Simulation summary

Q: What does SG4 give for CuInGa4Se8 (P-42m)?
A: The mean electron effective mass is 0.08 m_e.

Q: What does r²SCAN give for MoFe2Ni (P4/mmm) (at 2.5 GPa) (remark: doubtful)?
A: The net magnetic moment is 0.54 μB/atom.

Task: estimate the DD-RSH-CAM result for Na2TlSbSe4 (I-42m) (on the lattice of Na2TlPSe4).
Answer: calculated smallest direct gap 2.761 eV

Task: estimate the HSE06+D3 result for YHSe2 (Pmn21).
Answer: lattice constant a 4.155 Å, lattice constant b 8.489 Å, lattice constant c 5.617 Å, density 4.155 g/cm³, mean distance to the nearest neighbour 2.141 Å and mean distance from Se to its nearest neighbour 2.141 Å